Simulation summary

Formula & Space group & System & Theory & Average Sc-site bond length (4 nearest neighbors) [Å] \\
\hline
In2GaScN4 & Pm & - & r²SCAN & 2.119 \\
InSc4AlSb6 & Cm & - & PBE & 2.861 \\
ordered Sc0.25Al0.75N & Cm & - & r²SCAN & 2.045 \\
ZnSc2Se2Te2 & C2 & - & PBEsol & 2.669 \\
Sc3Ga2AlN6 & Cm & - & PBEsol & 2.081 \\
Sc5AlN6 & Cm & - & PBEsol & 2.137 \\
ScAlN2O8 & C2 & - & PBE & 2.105 \\
ordered In0.5Sc0.5N & Cm & - & PBEsol & 2.094 \\
ScNbO4 & P-4m2 & on the lattice of YNbO4 & LDA & 2.059 \\
ScGaAl2N4 & Pm & - & r²SCAN & 2.058 \\
InSc2N3 & C2/m & - & PBE & 2.171 \\
Sc3AlB2N6 & Cm & - & r²SCAN & 2.108 \\
In3ScAl2N6 & Cm & - & PBE & 2.091 \\
GaScO3 & C2/m & - & PBEsol & 2.046 \\
AuScO3 & C2/c & - & PBEsol & 2.089 \\
ordered In0.75Sc0.25N & Pm & - & PBEsol & 2.096 \\